First-principles data

Calculations on the (100) surface plane of RbFr4Br5 (space group No. 71) (film thickness 5.1 Å) with r2SCAN yield a surface energy γ of 0.16 J m⁻².

Calculations on the (001) surface of MoRh2 (space group Pnma) (4.1 Å film) with BEEF-vdW yield an electronic DOS in a window of about ±0.2 eV centered on the Fermi energy of 1.084 states/eV per atom.